- Pb2SeS(10-14) slab (R-3m): r2SCAN+rVV10 surface energy σ 0.4 J m-2
- Li2BiNi3O8 (R-3): r2SCAN+U phonon mean free path at 50% cumulative lattice thermal conductivity at 300 K (BTE, r2SCAN+U) 49.9 nm, four-phonon contribution to the total scattering rate of heat-carrying phonons at 300 K (BTE, r2SCAN+U) 7.8 %
- SrTa2N3 (P63/mcm): r²SCAN density 11.22 g/cm3, energy relative to competing phases 287 meV atom⁻¹, E_coh per atom 6.42 eV per atom, DOS at the Fermi level 0.11 per eV per atom
- olivine LiMgAsO4: r2SCAN+U E_form -2.3 eV per atom